Within DFT (PBEsol), Mg2PbCl6 in No. 162 (+1.5% equibiaxial strain in (0001)) (remark: doubtful) is found to have a me* of 0.83 m_e.
Within DFT (PBEsol), Sc3InAlN5 in No. 160 (under 6 GPa) is found to have a me* of 0.44 m_e.
Within r2SCAN+D3(BJ), C3H6N6O5 in No. 14 (under 3 GPa) (remark: doubtful) is found to have a me* of 6.82 m_e.
C2N2 in No. 61 (under 1 GPa) was studied in r2SCAN+D3(BJ), where its me* equals 1.80 m_e.
Tl5Br4I in C2/m (-1.5% biaxial strain in the (001) plane) was studied in r2SCAN meta-GGA (remark: doubtful), where its me* equals 0.33 m_e.
Within r2SCAN meta-GGA, RbK2Cu3Sb2 in No. 166 (remark: doubtful) is found to have a me* of 0.37 m_e.
Within WC, SrCF in C2/m (-4.5% biaxial strain in the (001) plane, other dimensions held) is found to have a me* of 0.75 m_e.
Within HSE06 hybrid DFT, CdInGaGeN4 in No. 82 (-2% axial strain in the [100] direction) is found to have a me* of 0.15 m_e.